When Mn$_2$VAl [Fm-3m] is calculated with r²SCAN, the ρ$_{calc}$ is 5.62 g cm⁻³, the E$_{compound}$ − E$_{competing}$ phases is -32 meV atom⁻¹, the crystal binding energy relative to isolated atoms is 4.04 eV atom⁻¹ and the N(E$_F$) is 0.42 per eV per atom.

Experiment gives Li2Te (Fm-3m) a density of 3.39 g/cm³ (fluorite, X-ray) and a cohesive energy of 2.97 eV per atom (heats of formation). When antifluorite lithium telluride is calculated with r²SCAN, the ρ$_{calc}$ is 3.40 g cm⁻³, the E$_{compound}$ − E$_{competing}$ phases is -254 meV atom⁻¹ and the crystal binding energy relative to isolated atoms is 3.00 eV atom⁻¹.

We ran r²SCAN on Mn$_2$IrTe [P4/nmm] and found that its ρ$_{calc}$ is 8.74 g cm⁻³, its crystal binding energy relative to isolated atoms is 4.41 eV atom⁻¹ and its N(E$_F$) is 0.635 per eV per atom.

When LaCoMnO$_6$ [P312] is calculated with r²SCAN, the ρ$_{calc}$ is 5.39 g cm⁻³ and the crystal binding energy relative to isolated atoms is 5.33 eV atom⁻¹.

We ran r²SCAN on YHSe [P4/nmm] and found that its ρ$_{calc}$ is 5.53 g cm⁻³, its E$_{compound}$ − E$_{competing}$ phases is 105 meV atom⁻¹ and its crystal binding energy relative to isolated atoms is 4.55 eV atom⁻¹.

We ran PBE on Mn$_5$Ni$_8$Cu$_3$Ga$_4$ [I4mm] and found that its ρ$_{calc}$ is 8.23 g cm⁻³, its E$_{compound}$ − E$_{competing}$ phases is 29 meV atom⁻¹, its crystal binding energy relative to isolated atoms is 4.13 eV atom⁻¹ and its N(E$_F$) is 0.47 per eV per atom.

We ran r²SCAN on Y$_2$Mn$_2$GaSi [P4mm] and found that its ρ$_{calc}$ is 5.32 g cm⁻³, its E$_{compound}$ − E$_{competing}$ phases is 5 meV atom⁻¹, its crystal binding energy relative to isolated atoms is 4.29 eV atom⁻¹ and its N(E$_F$) is 0.63 per eV per atom.

When Ba$_3$Pb$_2$Fe$_4$O$_{11}$ [I4/mmm] is calculated with r²SCAN, the ρ$_{calc}$ is 6.63 g cm⁻³ and the crystal binding energy relative to isolated atoms is 5.12 eV atom⁻¹.